Calculated properties

At the r²SCAN level, tetragonal Cd$_2$SeTe$_3$Zn$_2$ in P$\bar{4}$m2, No. 115 shows a hole effective mass (harmonic mean over directions) of 0.227 m0.